Calculated properties

[HSE06 on r2SCAN geometries] melt-quenched amorphous InGaZnO₄ (quench rate 270 K/ps), In atom (bonded to 6 O at 2.07 to 2.35 Å), defect-free, quenched sample 1 (remark: such values missed their lab check, which had only other elements; a learned potential made the glass): quadrupole coupling C_Q of ¹¹⁵In = -315 MHz